[r²SCAN] Ba2GeTe3 [P-3m1]: calculated band gap E_g = 1.5 eV
[HSE] Al2AsGa4N3P2 [R3]: calculated band gap E_g = 0.0 eV